At the r2SCAN meta-GGA level, intermetallic La2Mg4IrPt (space group Amm2, orthorhombic) shows a worst-axis ρ_0λ of 38.8 ×10⁻¹⁶ Ω m².

At the r2SCAN meta-GGA level, LaNi4Zn (space group P-6m2) shows a worst-axis ρ_0λ of 18.2 ×10⁻¹⁶ Ω m².